{"formula": "ScAgIn2", "sg": "P4/mmm", "xc": "DFT (r2SCAN)", "⟨V_Bader⟩(Sc) [Å3]": 12.5, "⟨V_Bader⟩(Ag) [Å3]": 22.8, "⟨V_Bader⟩(In) [Å3]": 24.3}
{"formula": "Mn(C4H4N2)2(SeCN)2", "sg": "C2/m", "xc": "r2SCAN+rVV10", "⟨V_Bader⟩(Mn) [Å3]": 10.2, "⟨V_Bader⟩(C) [Å3]": 10.2, "⟨V_Bader⟩(N) [Å3]": 15.4, "⟨V_Bader⟩(H) [Å3]": 6.3, "⟨V_Bader⟩(Se) [Å3]": 37.9}
{"formula": "Bi2MoO6", "sg": "Pca21", "xc": "DFT (r2SCAN)", "⟨V_Bader⟩(Bi) [Å3]": 18.5, "⟨V_Bader⟩(Mo) [Å3]": 9.0, "⟨V_Bader⟩(O) [Å3]": 13.3}
{"formula": "Ba₅As₂OS", "sg": "Cmc2₁, No. 36", "xc": "r2SCAN+rVV10", "⟨V_Bader⟩(Ba) [Å3]": 29.2, "⟨V_Bader⟩(As) [Å3]": 46.1, "⟨V_Bader⟩(O) [Å3]": 19.1, "⟨V_Bader⟩(S) [Å3]": 34.7}
{"formula": "Y3Ga3Si", "sg": "Imm2", "xc": "DFT (r2SCAN)", "⟨V_Bader⟩(Y) [Å3]": 17.5, "⟨V_Bader⟩(Ga) [Å3]": 25.9, "⟨V_Bader⟩(Si) [Å3]": 24.2}
{"formula": "VCoPd₆", "sg": "P4/mmm, No. 123", "xc": "DFT (r2SCAN)", "⟨V_Bader⟩(V) [Å3]": 9.9, "⟨V_Bader⟩(Co) [Å3]": 11.3, "⟨V_Bader⟩(Pd) [Å3]": 15.6}
{"formula": "TaZn8", "sg": "I4/mmm", "xc": "DFT (r2SCAN)", "⟨V_Bader⟩(Ta) [Å3]": 16.8, "⟨V_Bader⟩(Zn) [Å3]": 14.1}
{"formula": "Tl₄Mn₃InF₁₂", "sg": "Im-3m, No. 229", "xc": "r2SCAN+U", "⟨V_Bader⟩(Tl) [Å3]": 26.9, "⟨V_Bader⟩(Mn) [Å3]": 9.7, "⟨V_Bader⟩(In) [Å3]": 14.4, "⟨V_Bader⟩(F) [Å3]": 14.0}
{"formula": "Rh₅Zn₂Sn", "sg": "I4/mmm, No. 139", "xc": "DFT (r2SCAN)", "⟨V_Bader⟩(Rh) [Å3]": 15.7, "⟨V_Bader⟩(Zn) [Å3]": 10.7, "⟨V_Bader⟩(Sn) [Å3]": 13.9}
{"formula": "Au₂O(SeO₃)₂", "sg": "Pba2, No. 32", "xc": "r2SCAN+rVV10", "⟨V_Bader⟩(Au) [Å3]": 17.2, "⟨V_Bader⟩(Se) [Å3]": 14.6, "⟨V_Bader⟩(O) [Å3]": 13.3}
{"formula": "Pd₂Pt₃In₂", "sg": "C2/m, No. 12", "xc": "DFT (r2SCAN)", "⟨V_Bader⟩(Pd) [Å3]": 16.4, "⟨V_Bader⟩(Pt) [Å3]": 17.9, "⟨V_Bader⟩(In) [Å3]": 14.2}
{"formula": "NiV₂O₆", "sg": "C2/c, No. 15", "xc": "r2SCAN+U", "⟨V_Bader⟩(Ni) [Å3]": 8.9, "⟨V_Bader⟩(V) [Å3]": 7.4, "⟨V_Bader⟩(O) [Å3]": 15.5}
{"formula": "TiFePt₁₄", "sg": "P4/mmm, No. 123", "xc": "DFT (r2SCAN)", "⟨V_Bader⟩(Ti) [Å3]": 8.5, "⟨V_Bader⟩(Fe) [Å3]": 9.4, "⟨V_Bader⟩(Pt) [Å3]": 16.0}
{"formula": "TaCr₂Si₆", "sg": "C222, No. 21", "xc": "DFT (r2SCAN)", "⟨V_Bader⟩(Ta) [Å3]": 13.2, "⟨V_Bader⟩(Cr) [Å3]": 10.3, "⟨V_Bader⟩(Si) [Å3]": 13.4}
{"formula": "Ag3Mn3VS8", "sg": "R-3m", "xc": "DFT (r2SCAN)", "⟨V_Bader⟩(Ag) [Å3]": 17.8, "⟨V_Bader⟩(Mn) [Å3]": 10.0, "⟨V_Bader⟩(V) [Å3]": 9.3, "⟨V_Bader⟩(S) [Å3]": 22.5}
{"formula": "MoRu₃", "sg": "P6₃/mmc, No. 194", "xc": "DFT (r2SCAN)", "⟨V_Bader⟩(Mo) [Å3]": 12.6, "⟨V_Bader⟩(Ru) [Å3]": 14.4}
{"formula": "Sr₂MgZn₂Sn₂(PO₄)₄", "sg": "P1, No. 1", "xc": "DFT (r2SCAN)", "⟨V_Bader⟩(Sr) [Å3]": 18.4, "⟨V_Bader⟩(Mg) [Å3]": 5.4, "⟨V_Bader⟩(Zn) [Å3]": 14.7, "⟨V_Bader⟩(Sn) [Å3]": 24.8, "⟨V_Bader⟩(P) [Å3]": 2.8, "⟨V_Bader⟩(O) [Å3]": 16.7}
{"formula": "Zn₃As₂O₆", "sg": "Pbam, No. 55", "xc": "DFT (r2SCAN)", "⟨V_Bader⟩(Zn) [Å3]": 11.4, "⟨V_Bader⟩(As) [Å3]": 21.1, "⟨V_Bader⟩(O) [Å3]": 15.6}
{"formula": "SrSb₂F₁₂", "sg": "C2, No. 5", "xc": "r2SCAN+rVV10", "⟨V_Bader⟩(Sr) [Å3]": 17.5, "⟨V_Bader⟩(Sb) [Å3]": 8.3, "⟨V_Bader⟩(F) [Å3]": 15.7}
{"formula": "LuPtAs", "sg": "P6₃/mmc, No. 194", "xc": "DFT (r2SCAN)", "⟨V_Bader⟩(Lu) [Å3]": 14.1, "⟨V_Bader⟩(Pt) [Å3]": 23.2, "⟨V_Bader⟩(As) [Å3]": 20.5}
{"formula": "C₁₂H₂₀AuF₆N₄Sb", "sg": "P-1, No. 2", "xc": "r2SCAN+rVV10", "⟨V_Bader⟩(N) [Å3]": 10.2, "⟨V_Bader⟩(H) [Å3]": 6.0, "⟨V_Bader⟩(Au) [Å3]": 29.7, "⟨V_Bader⟩(Sb) [Å3]": 8.1, "⟨V_Bader⟩(C) [Å3]": 9.7, "⟨V_Bader⟩(F) [Å3]": 16.0}
{"formula": "Ni₃Zn₂", "sg": "R-3m, No. 166", "xc": "DFT (r2SCAN)", "⟨V_Bader⟩(Ni) [Å3]": 11.6, "⟨V_Bader⟩(Zn) [Å3]": 10.9}
{"formula": "FeGaRuO₆", "sg": "P-31c, No. 163", "xc": "r2SCAN+U", "⟨V_Bader⟩(Fe) [Å3]": 7.8, "⟨V_Bader⟩(Ga) [Å3]": 6.7, "⟨V_Bader⟩(Ru) [Å3]": 9.2, "⟨V_Bader⟩(O) [Å3]": 11.4}
{"formula": "Y16Mg3Pd4Al", "sg": "R3m", "xc": "DFT (r2SCAN)", "⟨V_Bader⟩(Y) [Å3]": 23.3, "⟨V_Bader⟩(Mg) [Å3]": 29.7, "⟨V_Bader⟩(Pd) [Å3]": 36.8, "⟨V_Bader⟩(Al) [Å3]": 45.0}